Computed values

orthorhombic Ta2O5 (tantalum pentoxide) (Cmmm, No. 65), neutral point defect V_O (site 1 of 3), 28-atom host supercell
functional: r2SCAN meta-GGA
remark: doubtful: the moment doesn't fit the electron count, so bands are partly filled on this k-mesh
net spin moment of the cell: 1.188 μB
largest spin moment on one atom: 0.257 μB

rock-salt lead selenide(001) surface, 18.5 Å thin film
functional: GGA-PBE
remark: doubtful: it includes the strain energy of another functional's geometry
surface energy: 0.16 J/m2

orthorhombic intermetallic Fe2CoNi (Cmcm, No. 63)
functional: DFT-LDA
net magnetic moment: 1.90 μB/atom

fluorite-type LuH2 (Fm-3m), (111) surface, 5.8 Å film
functional: r²SCAN+D3(BJ)
work function: 2.66 eV

tetragonal BaNiS2 (barium nickel sulfide) (P4/nmm, No. 129), (100) surface, 4.3 Å thin film
functional: PET-OMat-S (machine-learned potential)
surface energy: 0.50 J/m2

monoclinic Mo2SSe2Te (P2_1/m, No. 11)
functional: r²SCAN+D3(BJ)
lattice constant a: 5.738 Å
lattice constant b: 3.326 Å
lattice constant c: 13.55 Å
density: 6.551 g/cm³
mean distance to the nearest neighbour: 2.492 Å
β of the conventional cell: 93.15 °

ordered HfSe0.5S1.5, two-dimensional crystal
functional: GGA-PBE
electron affinity: 5.18 eV

CdZnSe2 (Cm)
functional: GGA-PBE
volume: 27.2 Å³/atom

WSnS2Te2 (Imm2)
functional: PET-MAD-S 1.6 (machine-learned potential)
volume: 28.1 Å³/atom

rhombohedral VAlO3 (vanadium aluminum oxide) (R-3, No. 148), (0001) surface, 9.1 Å thin film
functional: GGA-PBE
density of states within about 0.2 eV of the Fermi level: 0.734 states/eV per atom
spin polarisation near the Fermi level: 100 %
largest spin moment on one atom: 2.004 μB

ordered AlTe0.5Se0.5, two-dimensional crystal
functional: GGA-PBE
lattice constant a: 3.949 Å
mean distance to the nearest neighbour: 2.570 Å
height between the outermost atoms: 5.020 Å
mean distance from Al to its 4 nearest neighbours: 2.586 Å

orthorhombic Si2CGe (Pmm2, No. 25), neutral point defect V_Si (next to 2 C), 32-atom host supercell
functional: GGA-PBEsol
density of states within about 0.4 eV of the Fermi level: 0.203 states/eV per atom